Simulation summary

Q: What does HSE06 give for BaSrFe2Co2P4 (C222, No. 21) ((2+2) SL)?
A: The ΔH<sub>f</sub> is -0.52 eV/atom.

Task: estimate the SevenNet-l3i5 (machine-learned potential) result for triclinic Ni<sub>2</sub>Pt<sub>4</sub>Zr<sub>3</sub>Hf<sub>3</sub> (P-1) (2/2 superlattice).
Answer: polycrystalline shear modulus in the Voigt-Reuss-Hill approximation 27.12 GPa, Young's modulus (Voigt–Reuss–Hill average) 76.67 GPa, Hill-averaged Poisson ratio 0.414, longitudinal acoustic velocity (polycrystalline average) 3.779 km s⁻¹, v<sub>t</sub> (polycrystal) 1.450 km s⁻¹ and elastic Debye temperature θ<sub>D</sub> 185.8 K

Task: estimate the r²SCAN result for rhombohedral CuPtBa<sub>2</sub> (R3m).
Answer: volume 37.0 Å³/atom

Task: estimate the PBEsol+SOC result for BaMg2Pt (Cmcm).
Answer: N(E) within ~0.4 eV of E<sub>F</sub> 0.552 states/eV per atom

Q: What does r²SCAN give for tetragonal Co<sub>2</sub>Ir<sub>2</sub>SiGe (P4mm) (1/1 superlattice) (remark: doubtful: the cells may be in different spin or electronic states, so their differences needn't come from the stated change)?
A: The net magnetization is 0.56 Bohr magnetons per atom.

Task: estimate the LDA result for a free-standing 2D crystal of Ni<sub>2</sub>AsSe<sub>2</sub> (bilayer, parallel stacking, Se over As).
Answer: work function 5.40 eV

Task: estimate the PET-MAD-S 1.6 (machine-learned potential) result for cubic NbAlO<sub>4</sub> (Fd-3m).
Answer: Hill-averaged Poisson ratio 0.362, longitudinal acoustic velocity (polycrystalline average) 7.953 km s⁻¹, v<sub>t</sub> (polycrystal) 3.694 km s⁻¹ and elastic Debye temperature θ<sub>D</sub> 537.9 K

Task: estimate the PBEsol result for Fe3CuBi2Sb2Te4 (P1) (2 + 2 superlattice) (remark: not the ground state).
Answer: volume 28.2 Å³/atom

Q: What does r²SCAN+D3(BJ)-ATM give for hexagonal SnInAu<sub>2</sub> (P-6m2) (1/1 superlattice)?
A: The volume is 22.2 Å³/atom.

Q: What does r²SCAN give for monoclinic Cu<sub>2</sub>LaCaSi<sub>2</sub>Ge<sub>2</sub> (Cm) (2/2 superlattice)?
A: The N(E) within ~0.4 eV of E<sub>F</sub> is 0.305 states/eV per atom.

Task: estimate the OFR2 result for post-perovskite IrCaO<sub>3</sub>.
Answer: N(E) within ~0.4 eV of E<sub>F</sub> 0.456 states/eV per atom and maximum local spin moment 0.452 Bohr magnetons

Task: estimate the r²SCAN result for hexagonal CuPtBa<sub>2</sub>Sb<sub>2</sub> (P-6m2).
Answer: N(E) within ~0.4 eV of E<sub>F</sub> 0.410 states/eV per atom

Task: estimate the PBEsol result for CaSb2O4 (C2/m).
Answer: volumetric mass density 5.139 g/cm3, average nearest-neighbor distance 2.087 angstrom, length of lattice vector a 11.00 angstrom, b 3.480 angstrom, lattice parameter c 6.393 angstrom and cell angle beta (conventional cell) 113.4 degrees

Task: estimate the rev-vdW-DF2 result for rhombohedral TaSeS (R-3m) (4/4 superlattice).
Answer: volume 20.7 Å³/atom

Task: estimate the HISS result for orthorhombic Al<sub>2</sub>InPSb<sub>2</sub> (Imm2).
Answer: calculated band gap E<sub>g</sub> 1.85 eV

Task: estimate the r²SCAN result for ZrAuGa (P63/mmc).
Answer: volume 18.2 Å³/atom

Task: estimate the r²SCAN result for orthorhombic W<sub>2</sub>BC<sub>2</sub> (Imm2).
Answer: volume 9.4 Å³/atom

Q: What does r²SCAN give for orthorhombic TiZrHf<sub>4</sub>N<sub>2</sub> (Cmmm) (1/1 superlattice)?
A: The average distance between Ti and its 2 nearest neighbours is 2.378 angstrom.

Task: estimate the PBEsol result for monoclinic PdCoGe<sub>2</sub> (P2<sub>1</sub>/c) (2/2 superlattice).
Answer: N(E) within ~0.4 eV of E<sub>F</sub> 0.379 states/eV per atom

Task: estimate the r²SCAN+rVV10 result for WMoAsPBr2 (P3m1) (2 + 2 superlattice).
Answer: volume 19.9 Å³/atom

Q: What does PBEsol give for monoclinic PbGe<sub>5</sub> (P2<sub>1</sub>/m)?
A: The ΔH<sub>f</sub> is 0.12 eV/atom.

Q: What does rVV10 give for trigonal Lu<sub>2</sub>H<sub>2</sub>ClI<sub>3</sub> (P3m1)?
A: The ΔH<sub>f</sub> is -1.47 eV/atom.

Task: estimate the HSE06 result for tetragonal Sn<sub>2</sub>ZnMgSb<sub>4</sub> (I-4) (3/3 superlattice).
Answer: ΔH<sub>f</sub> -0.16 eV/atom

Q: What does rMS-RPBEl give for Ta2Zr2In2AlGa (P4mm) (3 + 3 superlattice) (remark: doubtful: it includes the strain energy of another functional's geometry)?
A: The ΔH<sub>f</sub> is -0.23 eV/atom.

Q: What does r²SCAN give for rhombohedral Ir<sub>3</sub>Cd<sub>3</sub>Nb<sub>2</sub> (R-3m) (2/2 superlattice)?
A: The calculated band gap E<sub>g</sub> is 0.00 eV.

Q: What does HSE06 give for monoclinic RbCsH<sub>2</sub>Te<sub>2</sub> (Pm) (1/1 superlattice)?
A: The volumetric mass density is 3.397 g/cm3, the average nearest-neighbor distance is 2.242 angstrom, the length of lattice vector a is 5.132 angstrom, the b is 5.916 angstrom, the lattice parameter c is 7.827 angstrom and the cell angle beta (conventional cell) is 102.0 degrees.

Task: estimate the PBEsol result for ZrCuGeP (P4/nmm).
Answer: N(E) within ~0.4 eV of E<sub>F</sub> 0.183 states/eV per atom

Q: What does rev-vdW-DF2 give for monoclinic SnZrS<sub>4</sub> (C2/m)?
A: The ΔH<sub>f</sub> is -1.04 eV/atom.

When SnS (Pnma) is measured, the electron mass is 0.45 m_e (density-of-states, approximate).
Task: estimate the r²SCAN+rVV10 result for monoclinic SnS (P2<sub>1</sub>/m).
Answer: conduction-band effective mass 0.21 m_0

Q: What does BEEF-vdW give for InGaV2O8 (P-1) (2 + 2 superlattice)?
A: The ΔH<sub>f</sub> is -2.04 eV/atom.

Q: What does WC give for trigonal Cu<sub>2</sub>Sc<sub>3</sub> (P-3m1)?
A: The N(E) within ~0.4 eV of E<sub>F</sub> is 1.126 states/eV per atom.

Task: estimate the WC result for Ni2ZnHgGa2 (Pmmm) (1 + 1 superlattice).
Answer: ΔH<sub>f</sub> -0.19 eV/atom